Task: estimate the rev-vdW-DF2//r²SCAN+rVV10 result for the reaction [C8H20NSi]* + Ru(EtCp)2 → EtCp* + [C8H20NSi]Ru(EtCp)* (Ru(EtCp)2 = bis(ethylcyclopentadienyl)ruthenium) at a full inhibitor layer of butyl(dimethylamino)dimethylsilane (bound by SiMe2(nBu)(NMe2) → SiC8H20N* + ½ H2; 1.3 per nm²), less one molecule per cell, on clean Cu(111) (surface cell area 1.48 nm²) (remark: not checked against measurements; from a constrained structure, not a true saddle).
Answer: transition-state energy relative to the separated reactants 3.74 eV and transition-state energy relative to the adsorbed state 4.68 eV

Q: What does optB88-vdW//r²SCAN+rVV10 give for the reaction Ru(tmm)(CO)3 → C7H5O3Ru* + H* (by C-H scission; Ru(tmm)(CO)3 = tricarbonyl(trimethylenemethane)ruthenium) on clean Ta(110) (surface cell area 1.23 nm²) (remark: not checked against measurements)?
A: The reaction energy from the separated reactants to the adsorbed products is -7.30 eV.

Q: What does r²SCAN+rVV10 give for the reaction BuSH → SBu* + H* (by S-H scission; BuSH = butanethiol) on surface-hydroxylated (-111)-oriented monoclinic HfO2 carrying 2.3 terminally bound and 2.3 bridged OH per nm² (surface cell area 1.31 nm²)?
A: The net Bader charge of the reacting Hf atom at the TS is 2.69 e, the net Bader charge of the reacting O atom at the TS is -1.23 e, the net Bader charge of the reacting S atom at the TS is -0.48 e and the net Bader charge of the reacting H atom at the TS is 0.43 e.

Task: estimate the r²SCAN+rVV10 result for the reaction O-H* + Ru(EtCp)2 → O-Ru(EtCp)* + EtCpH (Ru(EtCp)2 = bis(ethylcyclopentadienyl)ruthenium) at a full inhibitor layer of benzoic acid (bound by PhCOOH + OH* → C7H5O2* + H2O; 3.4 per nm²) on amorphous SiO2 surface with an OH density of 4.1 nm⁻² (surface cell area 1.45 nm²) (remark: not checked against measurements; from a constrained structure, not a true saddle; one patch of a glass that a learned potential made; the slab has a lower form).
Answer: transition-state energy relative to the separated reactants 6.21 eV and transition-state energy relative to the adsorbed state 7.02 eV

Q: What does transition-state theory on r²SCAN+rVV10 give for the reaction Ru(tmm)(CO)3 → C7H5O3Ru* + H* (by C-H scission; Ru(tmm)(CO)3 = tricarbonyl(trimethylenemethane)ruthenium) at a full inhibitor layer of aniline (bound by aniline → C6H6N* + ½ H2; 3.4 per nm²), less one molecule per cell, on uncovered WC(0001) terminated by W (cell footprint 0.88 nm², gas pressure set to 10 Pa) (remark: not checked against measurements; the layer has a lower form; with estimated vibrations)?
A: The Arrhenius activation energy of the reaction from the adsorbed state at 250 °C is 0.31 eV, the log₁₀ of the Arrhenius prefactor for the surface reaction starting from the adsorbed state, in s⁻¹, at 250 °C is 13.4, the common logarithm of the forward reaction rate coefficient (per second, from the adsorbed state) at 250 °C is 10.4, the lg(k_rev/s⁻¹), T = 250 °C is 2.0 and the log10 of the reaction probability at 250 °C is 0.0.

Q: What does rev-vdW-DF2//r²SCAN+rVV10 give for the reaction [C6H5N]H* + AlHMe2 → [C6H5N]AlHMe* + CH4 (AlHMe2 = hydridodimethylaluminium) at a full inhibitor layer of aniline (bound by aniline → C6H6N* + ½ H2; 4.5 per nm²) on bare TiN(100) (1.78 nm² cell) (remark: not checked against measurements; the top may be a constrained point on the way into the layer)?
A: The transition-state energy relative to the separated reactants is 0.69 eV.

Q: What does transition-state theory on rev-vdW-DF2//r²SCAN+rVV10 give for the reaction Ru(EtCp)2 → Ru(EtCp)* + EtCp* (Ru(EtCp)2 = bis(ethylcyclopentadienyl)ruthenium) at a full inhibitor layer of (dimethylamino)trimethylsilane (bound by SiMe3(NMe2) → SiC5H14N* + ½ H2; 1.9 per nm²) on bare Ir(111) (1.59 nm² cell, gas at 10 Pa) (remark: not checked against measurements; a higher saddle may lie on the way; from a constrained structure, not a true saddle; the inhibitors move aside, over an unknown barrier; the product can fall back, so it assumes a further step that takes 1 s; the top may be a constrained point on the way into the layer; with estimated vibrations)?
A: The log10 of net reaction events per site per second at 150 °C, disregarding competing reactions is -36.4, the log10 of net reaction events per site per second at 250 °C, disregarding competing reactions is -32.3 and the log10 of net reaction events per site per second at 350 °C, disregarding competing reactions is -29.4.

Q: What does transition-state theory on rev-vdW-DF2//r²SCAN+rVV10 give for (tert-butylimido)tris(dimethylamido)tantalum adsorbed on a full inhibitor layer of aniline (bound by aniline → C6H6N* + ½ H2; 2.7 per nm²) on bare W(110) (1.48 nm² cell) (remark: not checked against measurements; with estimated vibrations)?
A: The Arrhenius E_des for intact molecular desorption at 250 °C is 0.73 eV, the log10 k_des (k_des in s⁻¹) for desorption of the intact molecule at 150 °C is 11.0 and the log10 k_des (k_des in s⁻¹) for desorption of the intact molecule at 250 °C is 12.7.

Q: What does optB88-vdW//r²SCAN+rVV10 give for the reaction [C6H15O3Si]* + HfCp2Me2 → Me* + [C6H15O3Si]Hf(C5H5)2Me* (HfCp2Me2 = bis(cyclopentadienyl)dimethylhafnium) at a full inhibitor layer of trimethoxy(propyl)silane (bound by Si(nPr)(OMe)3 → SiC6H15O3* + ½ H2; 1.9 per nm²) on clean Ru(0001) (surface cell area 1.57 nm²) (remark: not checked against measurements)?
A: The reaction energy from the separated reactants to the adsorbed products is -0.33 eV.

Q: What does transition-state theory on HSE06-D3(BJ)//r²SCAN+rVV10 give for the reaction O-H* + Si3H8 → O-SiH(SiH3)2* + H2 on amorphous Al2O3 with 7.2 OH per nm² (1.11 nm² cell, gas at 10 Pa) (remark: r2SCAN+rVV10 missed its lab check on sticking probabilities; a higher saddle may lie on the way; an unconfirmed saddle; an upper limit; from a constrained structure, not a true saddle; includes a surface proton's move; one patch of a glass that a learned potential made; other bonds change too; the slab has a lower form)?
A: The log10 of net reaction events per site per second at 150 °C, disregarding competing reactions is -3.9, the log10 of net reaction events per site per second at 250 °C, disregarding competing reactions is -3.5, the log10 of net reaction events per site per second at 350 °C, disregarding competing reactions is -3.2 and the log10 of net reaction events per site per second at 450 °C, disregarding competing reactions is -3.0.

Task: estimate the transition-state theory on HSE06-D3(BJ)//r²SCAN+rVV10 result for MoCl5 adsorbed on a full inhibitor layer of butylphosphonic acid (bound by BuPO3H2 + OH* → PC4H10O3* + H2O; 3.4 per nm²) on amorphous MoO3 slab with a surface OH density of 4.1 per nm², modeling the native oxide on molybdenum (surface cell area 1.46 nm²) (remark: not checked against measurements; one patch of a glass that a learned potential made; with estimated vibrations).
Answer: Arrhenius E_des for intact molecular desorption at 400 °C 0.87 eV, log10 k_des (k_des in s⁻¹) for desorption of the intact molecule at 250 °C 9.0, log10 k_des (k_des in s⁻¹) for desorption of the intact molecule at 400 °C 10.9 and log10 k_des (k_des in s⁻¹) for desorption of the intact molecule at 550 °C 12.0

Q: What does r²SCAN+rVV10 give for the reaction [C9H21NO3Si]H* + Hf(NMe2)4 → [C9H21NO3Si]Hf(NMe2)3* + HNMe2 (Hf(NMe2)4 = tetrakis(dimethylamido)hafnium) at a full inhibitor layer of (3-aminopropyl)triethoxysilane (bound by APTES → SiC9H22NO3* + H*; 1.7 per nm²) on amorphous Si3N4 with surface densities of 4.3 NH2 and 4.3 NH per nm² (surface cell area 1.16 nm²) (remark: not checked against measurements; an unconfirmed saddle; its edge-sharing tetrahedra may be unusually reactive; one patch of a glass that a learned potential made; the reference layer relaxed to a lower form; the slab has a lower form)?
A: The transition-state energy relative to the separated reactants is -0.25 eV and the transition-state energy relative to the adsorbed state is 0.70 eV.

Q: What does transition-state theory on rev-vdW-DF2//r²SCAN+rVV10 give for the reaction Hf(NMe2)4 → C8H23HfN4* + H* (by C-H scission, on the surface's metal atoms; Hf(NMe2)4 = tetrakis(dimethylamido)hafnium) at a full inhibitor layer of butanethiol (bound by BuSH → C4H9S* + ½ H2; 5.0 per nm²) on Mo(110) + (2×1)-O(3-fold hollow) at θ = 1/2 (cell footprint 1.82 nm², gas pressure set to 10 Pa) (remark: not checked against measurements; a higher saddle may lie on the way; an unconfirmed saddle; its electronic state is in doubt; with estimated vibrations)?
A: The common logarithm of the forward reaction rate coefficient (per second, from the adsorbed state) at 250 °C is -30.2.

Task: estimate the transition-state theory on rev-vdW-DF2//r²SCAN+rVV10 result for the reaction Ru(EtCp)(NC4H4) → C11H12NRu* + H* (by C-H scission; Ru(EtCp)(NC4H4) = (ethylcyclopentadienyl)(pyrrolyl)ruthenium) on clean Co(0001) (cell footprint 0.84 nm², gas pressure set to 10 Pa) (remark: this method missed its lab check on sticking probabilities; a higher saddle may lie on the way; crowded by its periodic images; the adsorbed molecule has a nearly broken bond).
Answer: Arrhenius activation energy of the reaction from the adsorbed state at 250 °C 1.14 eV and common logarithm of the forward reaction rate coefficient (per second, from the adsorbed state) at 250 °C 1.9

Task: estimate the r²SCAN+rVV10 result for MoCl5 adsorbed on a full inhibitor layer of (dimethylamino)trimethylsilane (bound by SiMe3(NMe2) → SiC5H14N* + ½ H2; 2.0 per nm²), less one molecule per cell, on bare Rh(111) (0.99 nm² cell) (remark: r2SCAN+rVV10's magnetism here may be an artefact).
Answer: closest approach of the molecule's Cl to any surface Rh atom 2.35 Å, closest approach of the molecule's Mo to any surface Rh atom 2.43 Å, precursor Mo height relative to the top of the undisturbed layer (highest heavy atom) -2.7 Å and adsorbate net charge from Bader analysis -0.95 e

Q: What does transition-state theory on optB88-vdW//r²SCAN+rVV10 give for the reaction MoO2(acac)2 → MoC10H14O5* + O* (MoO2(acac)2 = bis(acetylacetonato)dioxomolybdenum) on Si(100) (2×1) reconstructed surface with every dimer atom capped by one H (cell footprint 2.36 nm², gas pressure set to 10 Pa) (remark: r2SCAN+rVV10 missed its lab check on sticking probabilities; other bonds change too; the product can fall back, so it assumes a further step that takes 1 s)?
A: The log10 of net reaction events per site per second at 150 °C, disregarding competing reactions is 1.7, the log10 of net reaction events per site per second at 250 °C, disregarding competing reactions is 0.5, the log10 of net reaction events per site per second at 350 °C, disregarding competing reactions is -1.9 and the log10 of net reaction events per site per second at 450 °C, disregarding competing reactions is -3.8.

Q: What does HSE06-D3(BJ)//r²SCAN+rVV10 give for H2 adsorbed on AlN(0001), with NH2 on three in four of the top Al atoms and NH3 on the rest, carrying the product of N-H* + MoO2(acac)2 → N-MoO(OH)(acac)2* (surface cell area 1.00 nm²) (remark: not checked against measurements; the polar slab has an unscreened field; the precursor's own reaction is doubtful; the reference surface relaxed to a lower form)?
A: The non-dissociative adsorption energy (negative if bound) is -0.14 eV.

Task: estimate the r²SCAN+rVV10 result for the reaction Hf(NEtMe)4 → Hf(NEtMe)3* + NEtMe* (Hf(NEtMe)4 = tetrakis(ethylmethylamido)hafnium) on amorphous InGaZnO4 surface with an OH density of 6.9 nm⁻² (surface cell area 2.33 nm²) (remark: one patch of a glass that a learned potential made; the slab has a lower form).
Answer: net Bader charge of the reacting O atom at the TS -1.27 e, net Bader charge of the reacting Zn atom at the TS 1.32 e, net Bader charge of the reacting Hf atom at the TS 2.51 e and net Bader charge of the reacting N atom at the TS -1.25 e

Q: What does transition-state theory on HSE06-D3(BJ)//r²SCAN+rVV10 give for the reaction Ru(tmm)(CO)3 → Ru(tmm)(CO)2* + CO (Ru(tmm)(CO)3 = tricarbonyl(trimethylenemethane)ruthenium) at a full inhibitor layer of butylphosphonic acid (bound by BuPO3H2 → PC4H10O3* + H*; 2.8 per nm²), less one molecule per cell, on w-CoO(0001) with a bridging OH density of 5.7 × 10¹⁴ cm⁻² (Co native oxide model) (cell footprint 1.40 nm², gas pressure set to 10 Pa) (remark: not checked against measurements; a product has no bond to the surface, and might desorb; an unconfirmed saddle; the separated products may be too high; with estimated vibrations)?
A: The log10 of net reaction events per site per second at 150 °C, disregarding competing reactions is -11.4, the log10 of net reaction events per site per second at 250 °C, disregarding competing reactions is -9.3 and the log10 of net reaction events per site per second at 350 °C, disregarding competing reactions is -7.8.

Task: estimate the rev-vdW-DF2//r²SCAN+rVV10 result for the reaction [C4H9S]* + MoO2Cl2 → Cl* + [C4H9S]MoO2Cl at a full inhibitor layer of butanethiol (bound by BuSH → C4H9S* + ½ H2; 6.5 per nm²), less one molecule per cell, on clean NiAl(110) (surface cell area 0.92 nm²) (remark: not checked against measurements; the reference layer relaxed to a lower form).
Answer: overall energy change of reaction from isolated reactants to isolated products 0.07 eV

Task: estimate the HSE06-D3(BJ)//r²SCAN+rVV10 result for the reaction O-H* + Zr(NMe2)4 → O-Zr(NMe2)3* + HNMe2 (Zr(NMe2)4 = tetrakis(dimethylamido)zirconium) at a full inhibitor layer of butanethiol (bound by BuSH + OH* → C4H9S* + H2O; 3.0 per nm²) on hydroxylated monoclinic ZrO2 (-111) surface with a bridging OH density of 4.5 nm⁻² (surface cell area 1.33 nm²) (remark: not checked against measurements; an unconfirmed saddle; other bonds change too; the true top may be higher).
Answer: transition-state energy relative to the separated reactants -1.13 eV and shift of the transition-state energy by the inhibitor, inhibited less uninhibited surface, each at its best site 1.67 eV

Task: estimate the transition-state theory on r²SCAN+rVV10 result for the reaction Hacac → acac* + H* (by O-H scission, with the H going to the surface's N; Hacac = acetylacetone (enol)) on bare cubic TaN(100), distorted (1.54 nm² cell, gas at 10 Pa) (remark: this method missed its lab check on sticking probabilities; a lower path may exist; a structure isn't fully relaxed; its electronic state is in doubt; the ideal slab's distortion is peculiar to this cell; the product can fall back, so it assumes a further step that takes 1 s).
Answer: log10 of net reaction events per site per second at 150 °C, disregarding competing reactions -2.6, log10 of net reaction events per site per second at 250 °C, disregarding competing reactions 0.1, log10 of net reaction events per site per second at 350 °C, disregarding competing reactions 0.3 and log10 of net reaction events per site per second at 450 °C, disregarding competing reactions 0.3